DFT results

Crystal & Space group & Case & Method & Result \\
\hline
monoclinic Ti2WMoC4 & C2/m & +3% (001) biaxial strain & r²SCAN & a-axis lattice constant 10.54 angstrom; lattice constant b 3.151 angstrom; c-axis length 5.228 angstrom; density ρ 8.227 g/cm³; mean nearest-neighbor separation 2.157 angstrom; min. Ti–1NN distance 2.150 angstrom \\
hexagonal ZrWSn2S4 & P-6m2 & +1.5% (0001) biaxial strain & rev-vdW-DF2 & a-axis lattice constant 3.394 angstrom; c-axis length 18.13 angstrom; density ρ 5.884 g/cm³; mean nearest-neighbor separation 2.537 angstrom; min. Zr–1NN distance 2.559 angstrom; first-shell Zr bond distance (max.) 2.559 angstrom \\
trigonal TiWN & P31m & +1.2% (0001) biaxial strain & PBE & a-axis lattice constant 5.201 angstrom; c-axis length 4.762 angstrom; density ρ 10.97 g/cm³; mean nearest-neighbor separation 2.091 angstrom; min. W–1NN distance 2.081 angstrom; first-shell W bond distance (max.) 2.122 angstrom \\
Li2MgMnPd4 & R-3m & -1.2% biaxial strain in the (0001) plane & PBEsol & a-axis lattice constant 4.228 angstrom; c-axis length 21.18 angstrom; density ρ 7.885 g/cm³; mean nearest-neighbor separation 2.591 angstrom; min. Mg–1NN distance 2.612 angstrom; first-shell Mg bond distance (max.) 2.669 angstrom \\